First-principles data

compound & symmetry & method & energy relative to the composition-weighted average of PdSi3P2 and PdGe3P2 in their P1 forms [meV/atom] \\
\hline
Pd2SiGe5P4 & P1 & HSE06 & 16.78 \\